Ni5CrTi6 in Cmmm
functional: PBEsol+DMFT
calculated band gap: 0.00 eV